Computed values

| formula | symmetry | case | method | hole effective mass mh* harmonically averaged over directions [m0] | strain energy Es [meV atom⁻¹] | mean in-plane stress σ∥ (positive = tensile) [GPa] |
|---|---|---|---|---|---|---|
| AgS2TaO7 | Cmcm | -0.8% isotropic strain within the (100) plane | rev-vdW-DF2 | 3.413 | 0.858 | -1.000 |